First-principles data

CdCuAl4O8 [No. 216], -1% biaxial strain in the (001) plane by vdW-DF => net magnetization 0.07 μ_B/atom